First-principles data

La4Ir2Br (space group No. 166) by r2SCAN+rVV10 → formation energy -1.03 eV per atom
K4Pa3NbO12 (space group Im-3m) by DFT-r2SCAN → distance to the next valence band 0.00 eV
H2Te2S4 (space group P1) by r2SCAN+rVV10 → hole mass (at 11° from [1−11]) 0.57 m_e, hole mass (at 27° from [10−1]) 3.0 m_e, hole mass (at 22° from [110]) 5.2 m_e
Ca3Au8Ga3 (space group No. 12) by DFT-r2SCAN (remark: metallic, and in good metals electrons carry most of the heat) → bulk over shear modulus 3.43, longitudinal sound speed 3.29 km/s, transverse sound speed 1.51 km/s, mean sound speed 1.70 km/s, Debye temperature 186 K, minimum lattice thermal conductivity 0.47 W/(m K)
PdPtCuSb (space group No. 216) by DFT-r2SCAN → permittivity at 633 nm (ε1) 3.7, permittivity at 633 nm (ε2) 12
Ba2EuNbO6 (space group No. 15) by DFT-r2SCAN → hole mass (at 19° from a) 3.5 m_e, hole mass (along b) 4.0 m_e, hole mass (at 19° from the normal to the ab plane) 4.1 m_e
La3Co2Ga2N3 (space group No. 139) by DFT-r2SCAN → field gradient Vzz (Co) 2.02 ×10²¹ V/m², field gradient's asymmetry (Co) 0.34, quadrupole coupling size (Co) 20.5 MHz, highest NQR line (Co) 4.35 MHz, field gradient Vzz (Ga) 0.77 ×10²¹ V/m², field gradient's asymmetry (Ga) 0.08
Zr6NiAu2 (space group No. 189) by DFT-r2SCAN → states at the Fermi level 1.33 per eV per atom
SrZn2Al5 (space group No. 71) by DFT-r2SCAN → reflectance (450 nm) 72 %, reflectance (550 nm) 68 %, reflectance (633 nm) 64 %, reflectance (650 nm) 63 %
C28H34N4O2 (space group No. 2) by r2SCAN+rVV10 → mean Bader basin volume (C) 9.5 Å³, mean Bader basin volume (H) 6.1 Å³, mean Bader basin volume (O) 16.9 Å³, mean Bader basin volume (N) 12.7 Å³
Ni3FeSe4 (space group No. 215) by DFT-r2SCAN → states at the Fermi level per eV per atom of its element (Ni 3d) 0.81, states at the Fermi level per eV per atom of its element (Fe 3d) 0.20, states at the Fermi level per eV per atom of its element (Se 4p) 0.34
RbHgCl3 (space group No. 12) by r2SCAN+rVV10 shifted to the HSE06 gap → onset of direct absorption at 1 per μm 4.09 eV, theoretical onset above band gap 0.04 eV, onset of direct absorption at 10 per μm 4.56 eV, direct absorption at 589 nm 0.00 per μm, efficiency of an ideal solar cell 0.5 μm thick by direct absorption 0.0 %
LaMnCuP2 (space group I-4m2) by r2SCAN+SOC → magnetic anisotropy constant 0.067 MJ/m³, magnetic anisotropy energy 0.038 meV per magnetic atom
CsPdH2 (space group No. 63) by DFT-r2SCAN → daylight through a 10 nm film 86 %, width of hyperbolic range 1.54 eV, mean interband ε2 from 800 to 2500 nm 0.03
NaLiZnS2 (space group No. 156) by DFT-r2SCAN → distance to the next valence band 0.00 eV
TiRh3Zn2 (space group No. 65) by DFT-r2SCAN → colour CIELAB (L*) 76, colour CIELAB (a*) 2, colour CIELAB (b*) -3, colour CIELAB (C*) 3
PtTe2S6 (space group C2/m) by r2SCAN+rVV10 shifted to the HSE06 gap → refractive index at 589 nm (at 20° from a) 3.38, refractive index at 589 nm (at 42° from c) 4.17, refractive index at 589 nm (along b) 4.46
AgIn3Sn2Se8 (space group No. 160) by DFT-HSE06 → theoretical band gap 0.00 eV
1:2 ordered perovskite Ba3MgTa2O9 by r2SCAN shifted to the HSE06 gap → refractive index at 589 nm (across c) 2.08, refractive index at 589 nm (along c) 2.06
Ca5Sn2 (space group Cccm) by DFT-r2SCAN → electrons per atom (filled shells, Sn 5s) 1.7, band centre from the Fermi level (filled shells, Sn 5s) -7.09 eV, electrons per atom (filled shells, Sn 5p) 4.5, band centre from the Fermi level (filled shells, Sn 5p) -1.63 eV
La2RuN3 (space group No. 71) by DFT-r2SCAN → mean spins with what they induce (Ru) 1.89 μB
PrAg2In (space group No. 225) by DFT-r2SCAN → shear modulus 23.1 GPa, Young's modulus 63.1 GPa, Poisson ratio 0.36, density 8.66 g/cm³, hydrostatic bulk modulus 77.1 GPa, universal anisotropy index 0.41
Rb3KVCl6 (space group No. 167) by r2SCAN+U+rVV10 → mean spins with what they induce (V) 3 μB
Ba2(HF)3(AsF6)(BF4)2F (space group No. 194) by DFT-r2SCAN → density 3.29 g/cm³
LiU2O6 (space group No. 34) by r2SCAN+U → distance to the next valence band of its spin 0.00 eV, distance to the valence top of the other spin 0.72 eV
Ni15AlSb4 (space group P4/mmm) by DFT-r2SCAN → mean Bader basin volume (Ni) 11.7 Å³, mean Bader basin volume (Al) 5.5 Å³, mean Bader basin volume (Sb) 16.0 Å³
CmNbO4 (space group No. 13) by r2SCAN shifted to the HSE06 gap → onset of direct absorption at 1 per μm 4.81 eV, theoretical onset above band gap 0.22 eV, onset of direct absorption at 10 per μm 4.93 eV, direct absorption at 589 nm 0.00 per μm, efficiency of an ideal solar cell 0.5 μm thick by direct absorption 0.0 %
CaY2SnC (space group No. 123) by DFT-r2SCAN → colour CIELAB (L*) 70, colour CIELAB (a*) 2, colour CIELAB (b*) 0.00, colour CIELAB (C*) 2
TiRhPtZn (space group No. 216) by DFT-r2SCAN → states at Fermi level with spin-orbit coupling 0.80 per eV per atom, cohesive energy with spin-orbit coupling 4.94 eV/atom
La2PtCu3Ga4 (space group P-4m2) by DFT-r2SCAN → permittivity at 633 nm (ε1) -7.5, permittivity at 633 nm (ε2) 16
Ti2Co2Sn (space group No. 65) by DFT-r2SCAN → quadrupole coupling size (Co) 70.1 MHz, highest NQR line (Co) 15.0 MHz, field gradient Vzz (Sn) -23.4 ×10²¹ V/m², field gradient's asymmetry (Sn) 0.44
YScPtGa (space group No. 38) by DFT-r2SCAN → resistivity times mean free path along worst axis 33.8 ×10⁻¹⁶ Ω m²